Simulation summary

r2SCAN+rVV10 predicts that Al5InN5As (Cm) (remark: doubtful: it includes the strain energy of another functional's geometry) has a mixing enthalpy with respect to P31m In6N5As and P31m Al6N5As of 45.89 meV/atom.